Ac2HgS4 [C2/m, No. 12] by r2SCAN+rVV10 => formation energy from the elements -1.86 eV atom⁻¹
Nb4Ni5Sn5 [I-4, No. 82] by DFT-r2SCAN => electron effective mass 0.86 m₀
CaPd2Y [Fm-3m, No. 225] by DFT-r2SCAN => ε_2^inter(3 eV) 5.9, ε_2^inter(5 eV) 6.3
Mg2PdSi2 [P4/mbm, No. 127] by DFT-r2SCAN => average interband ε₂ between 800 and 2500 nm 6.3
AgCaPt [Imma, No. 74] by DFT-r2SCAN => width of the hyperbolic region 0.00 eV, average interband ε₂ between 800 and 2500 nm 37
Cs4KO6Re [C2/m, No. 12] by DFT-HSE06 => calculated energy band gap 3.55 eV
BaBiHgRb [F-43m, No. 216] by r2SCAN+rVV10 => shortest Ba–Bi distance 3.66 Å, shortest Ba–Hg distance 3.66 Å, shortest Rb–Hg distance 3.66 Å
Cr5Rh6V [Immm, No. 71] by DFT-r2SCAN => maximum ρλ over the transport axes 17.2 ×10⁻¹⁶ Ω m²